Calculated properties

Crystal  System  Theory  Remark  Isotropic ¹⁷⁷Hf hyperfine coupling a [MHz]  Axial ¹⁷⁷Hf hyperfine coupling b (A∥ = a + 2b) [MHz]
m-HfO2  Mo_i center, charge -1, spin 1/2, about C1 symmetry, nucleus: Hf with 7 O at 2.12 to 2.27 Å and 1 Mo at 2.53 Å, 2.53 Å from the atom with the most spin  DD-PBE0 on HSE06 geometries  hardly checked against measurements for such a metal; the isotropic part lacks core polarization  8.18  -0.64